First-principles data

At the r²SCAN level, InGa2Zn (space group R-3m) (using the InGa2Al cell parameters) shows a calculated band gap of 0.00 eV.
At the HSE06+D3 level, Ca2Al2Se5 (space group P-3m1) (+1.5% biaxial strain in the (0001) plane) shows an εzz (z normal to the (0001) plane) of -1.157 %.
At the r2SCAN+D3(BJ) level, BiSbSe3 (space group Pmn21) shows an average electron effective mass of 0.34 m₀.
At the HSE06 level, MoNbAl2 (space group P4/mmm) (using the TiNbAl2 cell parameters) shows a calculated band gap of 0.00 eV.